crystal; system; method; remark; log10(k∞/cm³ molecule⁻¹ s⁻¹) at 100 °C; log10(k∞/cm³ molecule⁻¹ s⁻¹) at 200 °C; log10(k∞/cm³ molecule⁻¹ s⁻¹) at 300 °C; log10(k∞/cm³ molecule⁻¹ s⁻¹) at 400 °C
gas-phase reaction Hf(MeCp)2(CH3)2 + Si(O)(OSiH3)2 → Hf(OSi(OSiH3)2(cyclo[C(CH3)CHCHCHCH]))(MeCp)(CH3)2; "second reactant: a molecular model of a silanone, which is an Si=O; surface modeled: silica"; transition-state theory with Eckart tunneling on PW6B95-D3(BJ)//ωB97X-D3(BJ); "not checked against measurements; a lower saddle may exist"; -18.8; -18.6; -18.5; -18.3